DFT results

When interstitial oxygen close to the interface between Al2SiO5 and GaN(0001) (3.1 Å into the amorphous Al2SiO5 from interface 2, the N face, (000-1), of GaN against Al2SiO5, bonded to 1 Al + 1 O at charge +1, bonded to 1 Al + 1 Si at charge -2) is calculated with HSE06 (remark: one site in one model; the defect moves or rebonds away from this site), the total spin moment in charge state -1 is 1 Bohr magnetons, the O–Si bond length, the shortest bond of the O atom, in charge state -1 is 1.568 Å, the IAO-based partial atomic charge on O at total charge -1 is -0.90 e and the largest atomic Hirshfeld spin population, on O, charge state -1 is 0.83 Bohr magnetons.

When W on Hf's site near the interface of amorphous HfO2 on monolayer WSe2 (2.7 Å into the amorphous HfO2 from interface 1, at a site bonded to 7 O) is calculated with HSE06+D3(BJ) (remark: one site in one model), the total spin moment in charge state -2 is 0.00 Bohr magnetons, the W–O bond length, the shortest bond of the W atom, in charge state -2 is 1.960 Å and the IAO-based partial atomic charge on W at total charge -2 is 1.19 e.

We ran HSE06 on a Si vacancy near the SiO2/relaxed Si0.25Ge0.75(001) interface (8.0 angstroms inside the Si0.25Ge0.75 from interface 1, at a site with 3 Ge and 1 Si bonds) (remark: one site in one model) and found that its total spin moment in charge state 0 is 0.00 Bohr magnetons and its shortest Ge-Ge distance across the vacancy in charge state 0 is 3.04 Å.

We ran HSE06 on an As dangling bond (backed by one As, one Ga and one In) with added NH2 near the interface of Al2O3 on As-terminated In0.5Ga0.5As(001) (depth 1.3 Å in In0.5Ga0.5As from interface 2, between its lower As-terminated (001) face and Al2O3) (remark: one site in one model; the passivant also bonds to other atoms; the defect moves or rebonds away from this site; its depth differs with its charge) and found that its total spin moment in charge state -2 is 0.00 Bohr magnetons.

When extra O atom at an interstitial site near the amorphous HfO2/amorphous In2O3 interface (charge-dependent bonding (0: 3 Hf + 1 O, -2: 3 Hf), 3.0 Å within a-HfO2 from interface 2) is calculated with HSE06 (remark: one site in one model), the total spin moment in charge state -1 is 1 Bohr magnetons, the O–Hf bond length, the shortest bond of the O atom, in charge state -1 is 2.126 Å, the IAO-based partial atomic charge on O at total charge -1 is -0.65 e and the largest atomic Hirshfeld spin population, on O, charge state -1 is 0.50 Bohr magnetons.

We ran HSE06 on H interstitial near the Ge(111) interface with GeO2 (2.2 Å deep in the amorphous GeO2 measured from interface #1, number of O bonds 1 for charge +1 e and 1 for charge -1 e) (remark: one site in one model; the H stays a proton, with its electrons on the stack's own atoms) and found that its total spin moment in charge state -1 is 0.00 Bohr magnetons, its H–O bond length, the shortest bond of the H atom, in charge state -1 is 0.968 Å and its IAO-based partial atomic charge on H at total charge -1 is 0.40 e.

We ran HSE06 on B on Si's site with added H near the interface of nitrided SiO2 on the polar faces of 4H-SiC (3.7 Å into the 4H-SiC from interface 1, the Si face, (0001), of 4H-SiC against nitrided SiO2) (remark: one site in one model) and found that its total spin moment in charge state 0 is 0.00 Bohr magnetons.

When an O monovacancy near the interface of Al2O3-capped, In-terminated InP(001) (3.3 Å into the amorphous Al2O3 from interface 2, the lower cation-terminated (001) face of InP against Al2O3, at a site bonded to 3 Al) is calculated with HSE06 (remark: one site in one model), the total spin moment in charge state +2 is 0.00 Bohr magnetons and the shortest Al-Al distance across the vacancy in charge state +2 is 3.93 Å.

We ran HSE06 on an O vacancy with added H near the Al2O3/Al0.25Ga0.75N(0001) interface (Al0.25Ga0.75N(0001)/a-Al2O3, Ga face, interface 1, distance 0.8 Å into a-Al2O3) (remark: one site in one model; the passivant doesn't stay bonded at the defect) and found that its total spin moment in charge state +2 is 1 Bohr magnetons, its H–O bond length, the shortest bond of the H atom, in charge state +2 is 0.973 Å, its IAO-based partial atomic charge on H at total charge +2 is 0.40 e and its largest atomic Hirshfeld spin population, on Ga, charge state +2 is 0.36 Bohr magnetons.

We ran HSE06-D3(BJ) on r2SCAN+rVV10 geometries on one N atom on free-standing monolayer 1H-MoS2 with O in place of one S of the upper face (at the transition state for passing through) and found that its total spin moment Ms is 1 Bohr magnetons and its theoretical Eg at Γ (81-atom periodic sheet) is 1.42 eV.

We ran HSE06 on a missing silicon atom with 2 added H near the interface of amorphous SiO2 on amorphous InGaZnO4 (1.8 Å deep in a-SiO2, measured from interface 1) (remark: one site in one model) and found that its total spin moment in charge state 0 is 0.00 Bohr magnetons.

We ran HSE06 on an interfacial N dangling bond backed by two Si and one Ga, with F added, in Si3N4 on the polar faces of GaN (GaN(0001)/a-Si3N4, Ga face, interface 1, distance 1.3 Å into a-Si3N4) (remark: one site in one model; the passivant doesn't stay bonded at the defect; the defect moves or rebonds away from this site) and found that its total spin moment in charge state -1 is 1 Bohr magnetons, its F–Ga bond length, the shortest bond of the F atom, in charge state -1 is 1.982 Å, its IAO-based partial atomic charge on F at total charge -1 is -0.51 e and its largest atomic Hirshfeld spin population, on N, charge state -1 is 0.49 Bohr magnetons.

When interstitial H near the SiO2/Al0.25Ga0.75N interfaces on both polar faces (2.6 Å from interface 2 toward the Al0.25Ga0.75N bulk, N-polar Al0.25Ga0.75N(000-1) in contact with SiO2, +1 charge state bonded to 1 N, -1 charge state bonded to 3 Al) is calculated with HSE06 (remark: one site in one model; its depth differs with its charge), the total spin moment in charge state -1 is 0.00 Bohr magnetons, the H–Al bond length, the shortest bond of the H atom, in charge state -1 is 1.755 Å and the IAO-based partial atomic charge on H at total charge -1 is -0.30 e.

We ran HSE06 on extra O atom at an interstitial site near the amorphous Al2O3/amorphous InGa3Zn2O8 interface (0.2 Å inside a-InGa3Zn2O8 from interface 1, coordinated by 1 O (q = +2) or by 2 Ga and 2 Zn (q = -2)) (remark: one site in one model; its depth differs with its charge) and found that its total spin moment in charge state -1 is 1 Bohr magnetons, its O–Ga bond length, the shortest bond of the O atom, in charge state -1 is 1.869 Å, its IAO-based partial atomic charge on O at total charge -1 is -0.97 e and its largest atomic Hirshfeld spin population, on O, charge state -1 is 0.63 Bohr magnetons.

We ran HSE06 on a near-interface Ge vacancy in HfO2/Ge(001) (interface 1: upper (001) face of Ge next to HfO2, distance into Ge: 4.7 Å, site coordination: 4 Ge) (remark: one site in one model) and found that its total spin moment in charge state +2 is 0.00 Bohr magnetons and its shortest Ge-Ge distance across the vacancy in charge state +2 is 3.47 Å.

When V_P near the interface of pseudomorphic In0.5Ga0.5As on InP(001) (2.3 Å into the InP from interface 1, site bonded to 4 In) is calculated with HSE06 (remark: one site in one model), the total spin moment in charge state 0 is 1 Bohr magnetons, the shortest In-In distance across the vacancy in charge state 0 is 3.20 Å and the largest atomic Hirshfeld spin population, on In, charge state 0 is 0.28 Bohr magnetons.

When interstitial H near the interface of amorphous La2O3 on amorphous SiO2 (4.0 Å into the amorphous La2O3 from interface 1, bonded to 1 La + 1 O at charge +1, bonded to 3 La at charge -1) is calculated with HSE06 (remark: one site in one model), the total spin moment in charge state -1 is 0.00 Bohr magnetons, the H–La bond length, the shortest bond of the H atom, in charge state -1 is 2.436 Å and the IAO-based partial atomic charge on H at total charge -1 is -0.28 e.

We ran HSE06 on a single oxygen vacancy with an added NH unit near the amorphous Al2O3/amorphous InGaZnO4 heterointerface (0.4 Å deep in a-Al2O3, measured from interface 2) (remark: one site in one model; the passivant doesn't stay bonded at the defect) and found that its total spin moment in charge state +6 is 0.00 Bohr magnetons.

We ran HSE06 on an O vacancy with 2 N in place of 2 O beside it near the interface of orthorhombic HfO2(100) on amorphous SiO2 (0.3 Å into the orthorhombic HfO2 from interface 1) (remark: one site in one model) and found that its total spin moment in charge state +4 is 0.00 Bohr magnetons.

We ran HSE06 on a V_N–2F complex near the interface of Si3N4 on the polar Al0.25Ga0.75N faces (d = 1.2 Å into a-Si3N4 from the metal-polar (0001) Al0.25Ga0.75N interface (#1)) (remark: one site in one model) and found that its total spin moment in charge state +1 is 0.00 Bohr magnetons.

When interstitial Si near the interface of HfO2/SiO2 on Si(001) (2.6 Å into the amorphous SiO2 from interface 1, the upper (001) face of Si against SiO2, bonded to 2 O at charge +2, bonded to 1 O + 2 Si at charge -2) is calculated with HSE06 (remark: one site in one model; its depth differs with its charge), the total spin moment in charge state +2 is 0.00 Bohr magnetons, the Si–O bond length, the shortest bond of the Si atom, in charge state +2 is 1.796 Å and the IAO-based partial atomic charge on Si at total charge +2 is 0.88 e.

When one C atom on free-standing monolayer h-BN with a four-atom hole (one B and its three neighbours) (at the transition state for passing through) is calculated with RPBE-D3(0) on r2SCAN+rVV10 geometries (remark: bonds of the sheet break open; the top is no saddle, but the path's highest minimum), the total spin moment Ms is 2 Bohr magnetons.

We ran HSE06 on V_As near the HfO2/GaAs(110) interface (0.9 Å into the GaAs from interface 1, the upper (110) face of GaAs against HfO2, site bonded to 3 Ga + 1 Hf) (remark: one site in one model) and found that its total spin moment in charge state 0 is 1 Bohr magnetons, its shortest Ga-Ga distance across the vacancy in charge state 0 is 2.59 Å and its largest atomic Hirshfeld spin population, on Ga, charge state 0 is 0.32 Bohr magnetons.

We ran HSE06 on a regular Si atom (as a self-trapping site) near the interface of SiO2 on Si(001) (model 4) (1.9 Å into the amorphous SiO2 from interface 1, at a site bonded to 4 O) (remark: one site in one model) and found that its total spin moment in charge state 0 is 0.00 Bohr magnetons.

We ran HSE06 on interstitial C near the interface of Si4O5N2 on Si(001) (0.7 Å into the Si from interface 2, bonded to 1 H + 3 Si at charge +2, bonded to 3 Si at charge -2) (remark: one site in one model; its rebonding leaves an atom further out short of a bond) and found that its total spin moment in charge state -2 is 0.00 Bohr magnetons, its C–Si bond length, the shortest bond of the C atom, in charge state -2 is 1.790 Å and its IAO-based partial atomic charge on C at total charge -2 is -1.15 e.

When free-standing monolayer 1H-MoS2 with a vacancy of one Mo and all its six S neighbours (in a periodic sheet of 74 atoms) is calculated with rev-vdW-DF2 on r2SCAN+rVV10 geometries, the total spin moment Ms is 6 Bohr magnetons.